Calculated properties

Crystal, Space group, Theory, Computed difference between the direct and fundamental G0W0 band gaps without excitonic effects [eV]
InGaS3, Cc, G0W0 from r2SCAN, 0.00
SrSiF6, R-3, G0W0 from r2SCAN, 0.21
LiGaO2, Pna21, G0W0 from r2SCAN, 0.00
Ag2InGaSe4, I-4, G0W0 from r2SCAN, 0.00
chalcopyrite LiInSe2, I-42d, G0W0 from r2SCAN, 0.00
Sr3Al3TaSi2O14, P321, G0W0 from r2SCAN, 0.05
HgBeS2, I-42d, G0W0 from r2SCAN, 0.00
SrHgNb2O7, Imma, G0W0 from r2SCAN, 0.13
C26H26O2N10S14, P-1, G0W0 from r2SCAN, 0.17
cesium dibromoiodide, Pnma, G0W0 from r2SCAN, 0.01
LaAuO3, Pnma, G0W0 from r2SCAN, 0.10
barium zirconium selenide, Pnma, G0W0 from r2SCAN, 0.00
NaScGe2S6, C2/c, G0W0 from r2SCAN, 0.00
TiP2S6, Fdd2, G0W0 from r2SCAN, 0.02
BaGe2As2, P42mc, G0W0 from r2SCAN, 0.23
Si2O3F2, R-3m, G0W0 from r2SCAN, 0.00